{"compound": "Ti-site Ni at the (131) twin boundary in the C54 phase of TiSi2", "system": "substituting on the most compressed Ti site, one solute atom per 0.73 nm², with a the shortest axis and c the longest", "method": "r2SCAN", "remark": "not checked against measurements", "bulk-to-segregation-site energy difference for the solute, substitutional in bulk TiSi2 as reference (negative = exothermic segregation) [eV]": 0.24}
{"compound": "substitutional Sb on a Si site at the C54 TiSi2(001)/bcc Ta(110) coincidence interface", "system": "substituting on the most open Si site, one solute atom per 1.18 nm², matched at 6:15 surface cells, rotated by 10.7°, Ta strained by 1.6% and 0.2%, with a the shortest axis and c the longest", "method": "r2SCAN", "remark": "not checked against measurements; an idealized interface, with no sites tried inside the Ta", "bulk-to-segregation-site energy difference for the solute, substitutional in bulk TiSi2 as reference (negative = exothermic segregation) [eV]": -0.71}